Computed values

crystal; system; theory; remark; result
HCl-modified GaN(0001) (7.6 HCl adsorbed per nm², top Ga initially 75% OH-capped and 25% H₂O-capped); periodic surface cell, 1.05 nm² in area; r2SCAN+rVV10; "a rebuilt layer, which a real surface needn't reach; from a provisional projection; the polar slab has an unscreened field; the starting surface has a lower form"; "mean ICOHP of the intact back bonds to Ga before the modification (surface N bonded to 1 H of the added atoms) -5.78 eV; mean ICOHP of the intact back bonds to Ga after the modification (surface N bonded to 1 H of the added atoms) -5.50 eV"
rearranged fluorine-terminated β-Ga₂O₃(010) slab (terminal and bridging F) after HF adsorption at 5.8 molecules nm⁻²; periodic surface cell, 1.37 nm² in area; r2SCAN+rVV10; "a rebuilt layer, which a real surface needn't reach; from a provisional projection"; "mean ICOHP of the intact back bonds to Ga before the modification (lifted surface O bonded to 2 H of the added atoms) -5.70 eV; mean ICOHP of the intact back bonds to Ga after the modification (lifted surface O bonded to 2 H of the added atoms) -4.19 eV"